Relaxed structures from a DFT study of interstitial H at the Σ5 (310)[001] symmetric tilt grain boundary in fluorite CoSi2

They can include metastable forms and reference structures, such as a clean host or a free molecule. Learned potentials proposed many of the starting structures, and made any amorphous part.

A slab (58 Co, 1 H and 116 Si atoms, net moment 0.9 μB), relaxed in r2SCAN with the first 30 atoms held:
175
Lattice="10.6311 0 0 0 8.4046 0 0 0 37.41" pbc="T T F"
Co 8.067 4.074 16.045
Si 1.344 8.139 16.164
Si 9.346 8.125 16.172
Si 1.404 2.187 16.713
Si 9.239 2.201 16.705
Co 5.44 6.574 16.734
Si 6.723 2.365 16.77
Si 3.931 2.54 16.78
Co 0.066 6.302 16.896
Co 10.599 3.744 17.556
Si 6.369 4.648 17.812
Co 4.032 4.795 17.834
Si 8.862 5.316 17.937
Co 2.718 0.79 18.036
Si 1.79 5.16 17.973
Si 3.649 7.077 18.015
Si 7.239 7.159 17.986
Co 8.003 0.861 18.071
Si 0.05 6.97 18.975
Si 9.291 2.719 19.149
Si 6.713 2.516 19.182
Si 1.285 2.681 19.154
Si 3.923 2.696 19.159
Co 5.461 6.512 19.225
Co 7.825 4.416 19.842
Si 6.624 0.042 19.986
Si 4.031 0.055 19.976
Si 9.226 0.244 19.969
Si 1.411 0.268 19.961
Co 2.617 4.339 19.97
H 4.039 0.429 6.052
Si 10.627 1.451 6.506
Si 9.426 5.74 6.817
Si 3.926 5.697 6.896
Si 1.251 5.768 6.878
Si 3.874 8.197 7.387
Co 2.62 4.106 7.576
Co 8.035 4.088 7.555
Si 6.831 8.036 7.581
Si 1.374 8.184 7.627
Si 9.263 8.183 7.59
Si 1.307 2.392 8.405
Si 9.3 2.406 8.42
Si 3.897 2.506 8.402
Si 6.724 2.489 8.354
Co 5.287 6.665 8.363
Co 0.001 6.652 8.584
Co 5.328 0.763 9.067
Co 2.772 0.704 9.19
Si 6.653 4.925 9.186
Si 9.296 4.913 9.249
Co 7.91 0.714 9.259
Si 1.329 4.902 9.289
Si 3.985 4.903 9.267
Co 5.32 3.181 10.058
Co 10.627 3.21 10.082
Si 3.963 7.357 10.122
Si 6.683 7.357 10.104
Si 1.389 7.462 10.137
Si 9.272 7.464 10.166
Si 1.352 1.54 10.897
Si 9.304 1.547 10.939
Co 7.953 5.73 10.947
Si 3.937 1.595 10.973
Si 6.704 1.606 10.991
Co 2.684 5.728 10.969
Co 5.322 8.308 11.692
Si 1.325 4.054 11.774
Si 4 4.053 11.786
Si 6.632 4.066 11.765
Si 9.299 4.055 11.758
Co 0.029 8.286 11.79
Co 2.645 2.375 12.622
Co 7.988 2.401 12.646
Si 1.35 6.591 12.644
Si 6.65 6.61 12.648
Si 9.302 6.599 12.62
Si 4 6.61 12.663
Si 9.307 0.709 13.436
Co 10.614 4.902 13.431
Si 1.359 0.682 13.466
Si 4.014 0.724 13.47
Si 6.627 0.732 13.461
Co 5.313 4.907 13.477
Si 1.273 3.174 14.26
Si 9.333 3.197 14.296
Si 3.927 3.259 14.291
Si 6.687 3.264 14.304
Co 7.998 7.486 14.334
Co 2.693 7.463 14.367
Si 6.712 5.718 15.084
Si 1.334 5.77 15.059
Si 9.309 5.753 15.11
Co 10.626 1.391 15.163
Co 5.311 1.635 15.212
Si 3.969 5.668 15.236
Si 6.649 8.33 15.947
Co 2.463 4.049 15.962
Si 4.027 8.336 15.988
Co 5.304 1.787 20.725
Co 10.595 1.866 20.808
Si 1.343 6.004 20.832
Si 9.252 6.011 20.798
Si 3.96 5.982 20.881
Si 6.672 6.018 21.014
Si 9.229 3.545 21.624
Co 2.645 7.728 21.644
Si 1.321 3.53 21.663
Si 3.979 3.489 21.664
Si 6.601 3.497 21.659
Co 7.99 7.737 21.681
Si 1.309 1.005 22.491
Si 3.985 0.998 22.503
Si 6.614 0.993 22.511
Si 9.291 1.024 22.508
Co 10.588 5.203 22.469
Co 5.29 5.163 22.566
Co 2.651 2.677 23.328
Co 7.937 2.69 23.323
Si 1.319 6.87 23.339
Si 3.961 6.874 23.354
Si 6.624 6.886 23.379
Si 9.28 6.878 23.367
Co 5.293 0.155 24.202
Co 10.617 0.16 24.159
Si 3.959 4.335 24.221
Si 6.621 4.341 24.232
Si 1.303 4.363 24.171
Si 9.282 4.357 24.18
Si 1.31 1.843 24.99
Si 9.273 1.843 25.011
Si 3.982 1.857 25.027
Si 6.615 1.854 25.036
Co 7.934 6.032 25.048
Co 2.648 6.025 25.054
Si 1.357 7.763 25.808
Si 9.239 7.757 25.817
Co 5.295 3.548 25.937
Co 10.622 3.508 25.879
Si 3.973 7.72 25.892
Si 6.587 7.699 25.916
Co 2.644 1.032 26.689
Co 7.925 0.999 26.708
Si 1.308 5.205 26.722
Si 9.295 5.204 26.677
Si 3.903 5.183 26.776
Si 6.67 5.194 26.771
Co 10.626 6.972 27.404
Si 9.303 2.639 27.535
Si 1.286 2.66 27.563
Si 3.955 2.695 27.564
Si 6.65 2.716 27.612
Co 5.243 6.834 27.667
Si 1.266 0.211 28.345
Si 6.637 0.119 28.397
Si 3.932 0.202 28.386
Si 9.239 0.173 28.419
Co 8.12 4.363 28.449
Co 2.524 4.35 28.564
Si 9.394 6.152 29.03
Si 1.229 6.142 29.167
Co 5.304 1.801 29.271
Co 10.578 1.846 29.3
Si 6.542 5.895 29.252
Si 3.79 6.162 29.254
Si 4.199 3.629 29.944
Co 2.516 7.827 30.05
Si 8.758 2.901 30.141
Co 10.579 4.327 30.05
Co 7.922 7.54 30.076
Si 1.771 2.873 30.151
Co 6.56 3.64 30.224
Si 6.991 1.157 30.644
Si 3.635 1.242 30.692
Si 8.254 5.232 30.915

A slab (58 Co and 116 Si atoms, net moment 0.9 μB), relaxed in r2SCAN with the first 30 atoms held:
174
Lattice="10.6311 0 0 0 8.4046 0 0 0 37.41" pbc="T T F"
Co 8.067 4.074 16.045
Si 1.344 8.139 16.164
Si 9.346 8.125 16.172
Si 1.404 2.187 16.713
Si 9.239 2.201 16.705
Co 5.44 6.574 16.734
Si 6.723 2.365 16.77
Si 3.931 2.54 16.78
Co 0.066 6.302 16.896
Co 10.599 3.744 17.556
Si 6.369 4.648 17.812
Co 4.032 4.795 17.834
Si 8.862 5.316 17.937
Co 2.718 0.79 18.036
Si 1.79 5.16 17.973
Si 3.649 7.077 18.015
Si 7.239 7.159 17.986
Co 8.003 0.861 18.071
Si 0.05 6.97 18.975
Si 9.291 2.719 19.149
Si 6.713 2.516 19.182
Si 1.285 2.681 19.154
Si 3.923 2.696 19.159
Co 5.461 6.512 19.225
Co 7.825 4.416 19.842
Si 6.624 0.042 19.986
Si 4.031 0.055 19.976
Si 9.226 0.244 19.969
Si 1.411 0.268 19.961
Co 2.617 4.339 19.97
Si 10.619 1.546 6.471
Si 3.995 5.705 6.843
Si 9.402 5.84 6.802
Si 1.203 5.807 6.851
Si 3.77 8.055 7.45
Co 2.586 4.199 7.533
Co 8.047 4.189 7.545
Si 6.899 7.975 7.532
Si 1.345 8.282 7.596
Si 9.271 8.264 7.577
Si 3.859 2.574 8.296
Si 6.765 2.561 8.281
Si 1.321 2.445 8.389
Si 9.283 2.466 8.398
Co 5.338 6.659 8.384
Co 5.314 0.885 8.506
Co 0.005 6.728 8.559
Co 2.777 0.74 9.195
Co 7.873 0.754 9.233
Si 3.989 4.925 9.244
Si 6.656 4.937 9.201
Si 9.305 4.978 9.246
Si 1.324 4.965 9.272
Co 5.309 3.149 9.997
Co 10.626 3.253 10.06
Si 4.027 7.439 10.119
Si 6.639 7.441 10.139
Si 1.41 7.494 10.132
Si 9.242 7.5 10.146
Si 1.354 1.573 10.88
Si 9.29 1.575 10.907
Co 2.712 5.767 10.941
Co 7.94 5.758 10.941
Si 3.995 1.546 10.965
Si 6.64 1.558 10.977
Si 4.004 4.046 11.747
Si 6.62 4.057 11.727
Si 9.282 4.067 11.741
Si 1.348 4.077 11.752
Co 0.02 8.308 11.759
Co 5.317 8.256 11.849
Co 2.656 2.379 12.602
Co 7.969 2.399 12.619
Si 1.347 6.604 12.623
Si 9.306 6.614 12.609
Si 3.987 6.583 12.696
Si 6.663 6.588 12.677
Si 1.355 0.69 13.445
Si 9.304 0.718 13.419
Co 10.615 4.901 13.405
Si 3.998 0.73 13.505
Si 6.639 0.733 13.495
Co 5.313 4.873 13.464
Si 1.277 3.177 14.242
Si 9.325 3.198 14.275
Si 3.923 3.251 14.288
Si 6.69 3.254 14.303
Co 8.026 7.484 14.346
Co 2.662 7.459 14.371
Si 6.708 5.715 15.076
Si 9.32 5.742 15.103
Si 1.321 5.76 15.05
Co 10.624 1.394 15.155
Co 5.31 1.638 15.229
Si 3.972 5.671 15.221
Si 6.652 8.326 15.947
Co 2.462 4.05 15.956
Si 4.024 8.328 15.983
Co 5.304 1.787 20.725
Co 10.595 1.866 20.807
Si 1.343 6.003 20.831
Si 9.252 6.01 20.798
Si 3.961 5.982 20.88
Si 6.672 6.018 21.014
Si 9.229 3.545 21.624
Co 2.645 7.728 21.643
Si 1.321 3.53 21.663
Si 3.979 3.489 21.664
Si 6.601 3.497 21.659
Co 7.99 7.737 21.681
Si 1.309 1.005 22.491
Si 3.985 0.997 22.503
Si 6.614 0.993 22.511
Si 9.291 1.024 22.508
Co 10.588 5.203 22.468
Co 5.29 5.163 22.567
Co 2.651 2.677 23.327
Co 7.937 2.689 23.323
Si 1.319 6.87 23.339
Si 3.961 6.873 23.354
Si 6.624 6.886 23.379
Si 9.28 6.877 23.367
Co 5.293 0.154 24.202
Co 10.616 0.159 24.159
Si 3.959 4.335 24.221
Si 6.621 4.341 24.232
Si 1.303 4.363 24.171
Si 9.281 4.356 24.179
Si 1.31 1.843 24.989
Si 9.273 1.843 25.01
Si 3.982 1.856 25.026
Si 6.615 1.854 25.036
Co 7.934 6.031 25.048
Co 2.648 6.024 25.055
Si 1.357 7.762 25.808
Si 9.239 7.757 25.817
Co 5.294 3.547 25.937
Co 10.622 3.508 25.879
Si 3.973 7.72 25.892
Si 6.587 7.698 25.916
Co 2.644 1.032 26.689
Co 7.925 0.999 26.707
Si 1.308 5.205 26.722
Si 9.295 5.204 26.677
Si 3.903 5.182 26.776
Si 6.67 5.193 26.771
Co 10.626 6.971 27.404
Si 9.303 2.638 27.535
Si 1.286 2.66 27.563
Si 3.955 2.694 27.564
Si 6.65 2.716 27.611
Co 5.243 6.833 27.667
Si 1.266 0.21 28.345
Si 6.637 0.118 28.397
Si 3.932 0.202 28.386
Si 9.239 0.172 28.419
Co 8.12 4.362 28.448
Co 2.523 4.349 28.566
Si 9.393 6.151 29.03
Si 1.229 6.142 29.167
Co 5.305 1.801 29.27
Co 10.578 1.845 29.3
Si 6.543 5.894 29.251
Si 3.79 6.161 29.255
Si 4.199 3.628 29.944
Co 10.581 4.327 30.049
Co 2.516 7.827 30.049
Si 8.759 2.902 30.141
Co 7.922 7.539 30.076
Si 1.772 2.871 30.152
Co 6.561 3.64 30.224
Si 6.991 1.158 30.643
Si 3.637 1.241 30.692
Si 8.254 5.232 30.915
